DFT results

crystal  space group  method  compression modulus [GPa]
W2AlNaO8  P-3m1  MACE-MPA-0 (machine-learned potential)  48